Ga₄BeS₇ (space group C2) by r2SCAN => density 3.49 g/cc, formation energy ΔE_cp relative to the most competing phases 3 meV atom⁻¹, E_coh per atom 3.87 eV atom⁻¹
Ru₄PrB₄ (space group P4₂/n) by LDA => density 8.94 g/cc, formation energy ΔE_cp relative to the most competing phases 4 meV atom⁻¹, total density of states (TDOS) at E_F 0.75 per eV per atom
TaO (space group Pm-3m) by PBEsol => density 13.33 g/cc, formation energy ΔE_cp relative to the most competing phases -11 meV atom⁻¹, total density of states (TDOS) at E_F 0.31 per eV per atom
Mn₉CoZn₂N₁₂ (space group Fmmm) by r2SCAN => density 6.49 g/cc, formation energy ΔE_cp relative to the most competing phases 49 meV atom⁻¹, E_coh per atom 4.33 eV atom⁻¹, total density of states (TDOS) at E_F 0.18 per eV per atom
AgBa₈P₅ (space group P1) by r²SCAN+rVV10 => density 4.82 g/cc, formation energy ΔE_cp relative to the most competing phases -3 meV atom⁻¹, E_coh per atom 3.92 eV atom⁻¹
AgBaHSe (space group P4/nmm) by r2SCAN => density 6.03 g/cc, formation energy ΔE_cp relative to the most competing phases 241 meV atom⁻¹, E_coh per atom 3.40 eV atom⁻¹
BeHg₂Te₃ (space group Cc) by r²SCAN+rVV10 => density 7.33 g/cc, formation energy ΔE_cp relative to the most competing phases 17 meV atom⁻¹, E_coh per atom 2.37 eV atom⁻¹
GaBe₂LiO₄ (space group I-42m) by r2SCAN => density 3.88 g/cc, formation energy ΔE_cp relative to the most competing phases 86 meV atom⁻¹, E_coh per atom 5.41 eV atom⁻¹
MgTe₅ (space group C2) by r²SCAN+rVV10 => density 5.64 g/cc, E_coh per atom 2.65 eV atom⁻¹
Ti3O3N2 (space group Cmcm) by r2SCAN => density 3.99 g/cc, formation energy ΔE_cp relative to the most competing phases 14 meV atom⁻¹, E_coh per atom 6.62 eV atom⁻¹
ScBiS₃ (space group Pnma) by r2SCAN => density 5.16 g/cc, formation energy ΔE_cp relative to the most competing phases 26 meV atom⁻¹, E_coh per atom 4.32 eV atom⁻¹
Co₂Er₃Ge₄ (space group C2/m) by r2SCAN => density 9.23 g/cc, formation energy ΔE_cp relative to the most competing phases 5 meV atom⁻¹, total density of states (TDOS) at E_F 0.46 per eV per atom
Hf₆AlN₄ (space group P6₃/mmc) by r2SCAN => density 12.37 g/cc, formation energy ΔE_cp relative to the most competing phases 20 meV atom⁻¹, E_coh per atom 7.04 eV atom⁻¹, total density of states (TDOS) at E_F 0.16 per eV per atom
β-AuTi₃ by r2SCAN => density 8.59 g/cc, formation energy ΔE_cp relative to the most competing phases -112 meV atom⁻¹, E_coh per atom 4.76 eV atom⁻¹, total density of states (TDOS) at E_F 0.85 per eV per atom
Ga₉Cd₄Ag₅Te₂₀ (space group R3) by r²SCAN+rVV10 => density 5.95 g/cc, E_coh per atom 2.91 eV atom⁻¹
Hf₄Te₃Se₅ (space group R3m) by r2SCAN => density 7.27 g/cc, formation energy ΔE_cp relative to the most competing phases 32 meV atom⁻¹, total density of states (TDOS) at E_F 0.01 per eV per atom
Co₄HfMg (space group F-43m) by r2SCAN => density 9.15 g/cc, formation energy ΔE_cp relative to the most competing phases 8 meV atom⁻¹, E_coh per atom 4.66 eV atom⁻¹, total density of states (TDOS) at E_F 1.20 per eV per atom
Sn₂InLi₃ (space group Cmcm) by r²SCAN+rVV10 => density 4.84 g/cc, formation energy ΔE_cp relative to the most competing phases 56 meV atom⁻¹, E_coh per atom 2.69 eV atom⁻¹, total density of states (TDOS) at E_F 0.23 per eV per atom
Zr₆BeCl₁₂ (space group R-3) by r2SCAN => density 3.58 g/cc, formation energy ΔE_cp relative to the most competing phases -31 meV atom⁻¹, E_coh per atom 4.72 eV atom⁻¹
PoSe3 (space group P21/m) by optB86b-vdW => density 6.52 g/cc, formation energy ΔE_cp relative to the most competing phases 124 meV atom⁻¹, total density of states (TDOS) at E_F 0.02 per eV per atom
SbTe₄ (space group R-3m) by rev-vdW-DF2 => density 6.53 g/cc, formation energy ΔE_cp relative to the most competing phases 49 meV atom⁻¹, total density of states (TDOS) at E_F 0.59 per eV per atom
ScNiC2 (space group P4/nmm) by r2SCAN => density 5.22 g/cc, formation energy ΔE_cp relative to the most competing phases 19 meV atom⁻¹, E_coh per atom 6.35 eV atom⁻¹, total density of states (TDOS) at E_F 0.42 per eV per atom
Sb₈Se₃S₉ (space group P-1) by r²SCAN+rVV10 => density 4.91 g/cc, formation energy ΔE_cp relative to the most competing phases 4 meV atom⁻¹, E_coh per atom 3.22 eV atom⁻¹
TaDySr₂O₆ (space group P2₁/c) by r2SCAN => density 7.24 g/cc, formation energy ΔE_cp relative to the most competing phases -43 meV atom⁻¹
MnCuF₆ (space group P-1) by r²SCAN+U => density 4.19 g/cc, formation energy ΔE_cp relative to the most competing phases -58 meV atom⁻¹
Cr₁₂O₁₇S (space group P2/c) by r²SCAN+U => density 5.09 g/cc, formation energy ΔE_cp relative to the most competing phases 55 meV atom⁻¹
Be2Al (space group P63/mmc) by r2SCAN => density 2.41 g/cc, formation energy ΔE_cp relative to the most competing phases 59 meV atom⁻¹, E_coh per atom 3.67 eV atom⁻¹, total density of states (TDOS) at E_F 0.31 per eV per atom
In₂PdIr (space group P4/mmm) by r²SCAN+rVV10 => density 13.00 g/cc, E_coh per atom 4.71 eV atom⁻¹, total density of states (TDOS) at E_F 0.212 per eV per atom
Cd₃K₂Te₄ (space group Ibam) by r2SCAN => density 4.73 g/cc, formation energy ΔE_cp relative to the most competing phases 19 meV atom⁻¹, E_coh per atom 2.37 eV atom⁻¹ [experiment: Cd3K2Te4 (orthorhombic): density = 4.93 g/cm³ (193 K, calculated from X-ray cell)]
AlW₂Ta₃ (space group P4/mmm) by r2SCAN => density 15.45 g/cc, formation energy ΔE_cp relative to the most competing phases 54 meV atom⁻¹, E_coh per atom 7.39 eV atom⁻¹, total density of states (TDOS) at E_F 0.49 per eV per atom
MnNd₂BaSeS₄ (space group Pnma) by r2SCAN => density 4.96 g/cc, formation energy ΔE_cp relative to the most competing phases 25 meV atom⁻¹
Mg3TaN3F (space group Pm-3m) by PBEsol => density 6.46 g/cc, formation energy ΔE_cp relative to the most competing phases 76 meV atom⁻¹, total density of states (TDOS) at E_F 0.14 per eV per atom